Calculated properties

r²SCAN+rVV10 predicts that the (010) surface of ZrIrGa2 (Cmcm) (9.7 Å film) has a density of states within about 0.2 eV of the Fermi level of 0.626 states/eV per atom. HSE06 predicts that MgNiO3 (R-3) has an energy of formation of -1.58 eV per atom. PBEsol predicts that In-site Cd in ordered In0.5Al0.5Sb (R3m, no. 160) (-1% (0001) biaxial strain ({111} of the parent cubic lattice), 1 out of 7 replaced) (remark: doubtful) has a substitution energy of 0.39 eV. HISS gives neutral interstitial N in MoNb2Ru (Fm-3m, no. 225) (32 atoms/cell) a density of states within about 0.4 eV of the Fermi level of 0.226 states/eV per atom. PBEsol gives Bi substituting for Ge (site 2 of 4) in SnSi7Ge8 (C2) (1 in 24) a computed gap between filled and empty levels of 0.000 eV. PBEsol gives a (110)-oriented surface of NV (I41md, no. 109) (6.6 Å thin film) a surface energy of 3.46 J/m². PBEsol gives a neutral missing Ta atom (next to 2 Mo, 2 Ta and 4 W) in Mo2Ta5W5 (C2/m, no. 12) (supercell size: 36 atoms, reference: pure elements) a defect formation energy of 4.16 eV. optPBE-vdW predicts that a (11-20)-oriented surface of BaInPt2 (P63/mmc, no. 194) (11.6 Å thin film) (remark: doubtful: it includes the strain energy of another functional's geometry) has a surface energy of 0.85 J/m².